DFT results

| crystal | symmetry | system | theory | remark | result |
|---|---|---|---|---|---|
| Ru (0001), bare | - | reaction CoCp(CO)2 → Co(C5H5)(CO)* + CO* (CoCp(CO)2 = dicarbonyl(cyclopentadienyl)cobalt), lateral cell area 1.01 nm², under 10 Pa of gas | transition-state theory on r2SCAN+rVV10 | this method missed its lab check on sticking probabilities; an upper limit; no saddle was found | log10 of the reaction probability per collision (250 °C) 0.0 |
| the gas-phase reaction Al(OMe)3 + H2O → Al(OH)(OMe)2 + MeOH | - | - | PBE0-D3(BJ) | not checked against measurements; the saddle lies below the separated products; the reactants first form a complex; the barrier from the reactants' complex may be much higher | activation enthalpy at 298 K (one step, from separated reactants) -65.6 kJ/mol; activation entropy at 298 K and 1 bar (one step, from separated reactants) -143 J/(mol K) |
| an isolated pair of neutral Br and Tc atoms | - | lowest electronic state found | scalar-relativistic r2SCAN | - | energy of the next electron configuration found above the lowest (1.8 Å apart) 0.28 eV; energy of the next electron configuration found above the lowest (2 Å apart) 0.26 eV; energy of the next electron configuration found above the lowest (2.2 Å apart) 0.06 eV |
| gas-phase dissociation triazole⁺ → C2H2N3 (SMILES C1=NC=N[N]1) + H⁺ | - | parent molecule: 1,2,4-triazole | ωB97M-V//ωB97X-D3(BJ) | not checked against measurements | dissociation energy at 0 K 8.25 eV |
| amorphous InGaZnO4 (cooled at 270 K/ps) | - | Ga atom (bonded to 5 O; to 4 O without the defect; 3.68 Å from the defect) at interstitial H (charge -1; as H on metal; nearest metals Zn at 1.7 Å, In at 1.8 Å, Zn at 2.9 Å, Ga at 3.2 Å and In at 3.4 Å) | HSE06 on r2SCAN geometries | such values missed their lab check; a learned potential made the glass; usually not the lowest form at this charge; includes a lasting rearrangement of the glass | quadrupole coupling C_Q of ⁷¹Ga 16.5 MHz |
| amorphous HfO2 with 6.7 OH/nm² | - | full inhibitor layer of butanoic acid (bound by nPrCOOH + OH* → C4H7O2* + H2O), 5.0 molecules per nm² in a 1.19 nm² surface cell | r2SCAN+rVV10 | this method missed its lab check on layers' densities and losses; one patch of a glass that a learned potential made | mean reaction energy per molecule -0.67 eV; reaction energy of putting back the most weakly held molecule -0.18 eV |
| tetragonal ZrAl3 | I4/mmm | (101) surface plane, outer planes as cut: Zr/Al/Al/Al at depths of 0.0/0.5/1.0/1.5 Å, axes: 4.0 × 4.0 × 17.3 Å | RPBE//rev-vdW-DF2 | not checked against measurements | surface energy (at mid-range chemical potentials) 1.9 J/m2 |
| wurtzite ZnO | P63mc | F on O's site next to N on O's site, charge +1, spin 1/2, about Cs symmetry, nucleus: Zn with 1 N at 1.94 Å and 3 O at 1.98 to 1.99 Å, 1.94 Å from the atom with the most spin | r2SCAN on HSE06 geometries | - | quadrupole coupling eQVzz/h of ⁶⁷Zn -14.2 MHz; net spin on the atom (in its Voronoi cell) 0.017 electrons |